DFT results

formula & space group & system & method & inserted Ga per f.u. \\
\hline
Sr2Cu2Al & Immm, no. 71 & element: Ga & the filling of voids (a learned potential's choice of filling) & 2 \\